{"compound": "monoclinic ZrO2", "space_group": "P21/c", "system": "Al on Zr's site next to interstitial H, charge -1, spin 1/2, about C1 symmetry, nucleus: Al with 6 O at 1.88 to 2.10 Å, part of the defect, 4.25 Å from the atom with the most spin", "method": "DFT-HSE06", "remark": "this charge is never the stable one; the isotropic part lacks core polarization", "principal ²⁷Al hyperfine value (smallest in size) [MHz]": 0.16, "principal ²⁷Al hyperfine value (middle in size) [MHz]": 0.23, "principal ²⁷Al hyperfine value (largest in size) [MHz]": 0.58}
{"compound": "alpha-Al2O3", "system": "Hf-C pair (Hf_Al–C_Al), charge +1, spin 1/2, about C3 symmetry, nucleus: Al with 6 O at 1.82 to 2.14 Å, 3.19 Å from the atom with the most spin, mean of 3 alike", "method": "DFT-HSE06", "remark": "this charge is never the stable one; the isotropic part lacks core polarization", "principal ²⁷Al hyperfine value (smallest in size) [MHz]": 10.8, "principal ²⁷Al hyperfine value (middle in size) [MHz]": 10.9, "principal ²⁷Al hyperfine value (largest in size) [MHz]": 14.9}
{"compound": "2H-AlN", "system": "substitutional Ta impurity at the Al site, charge +1, spin 1/2, about Cs symmetry, nucleus: Al with 4 N at 1.88 to 1.91 Å, 3.26 Å from the atom with the most spin", "method": "DFT-HSE06", "remark": "the isotropic part lacks core polarization", "principal ²⁷Al hyperfine value (smallest in size) [MHz]": 24.1, "principal ²⁷Al hyperfine value (middle in size) [MHz]": 24.7, "principal ²⁷Al hyperfine value (largest in size) [MHz]": 31.2}
{"compound": "alpha-quartz GeO2", "space_group": "P3121", "system": "Al on Ge's site next to a vacancy of O, charge 0, spin 1/2, about C1 symmetry, nucleus: Al with 4 O at 1.69 to 1.97 Å, part of the defect, 4.35 Å from the atom with the most spin", "method": "DFT-HSE06", "remark": "the isotropic part lacks core polarization", "principal ²⁷Al hyperfine value (smallest in size) [MHz]": 0.37, "principal ²⁷Al hyperfine value (middle in size) [MHz]": -0.53, "principal ²⁷Al hyperfine value (largest in size) [MHz]": -0.55}